Simulation summary

mBEEF gives Au<sub>2</sub>CuGa (P4/mmm) a formation energy of -0.2 eV per atom.
PBEsol gives Sc<sub>2</sub>CoNiO<sub>6</sub> (P2<sub>1</sub>/c) a formation energy of -2.3 eV per atom.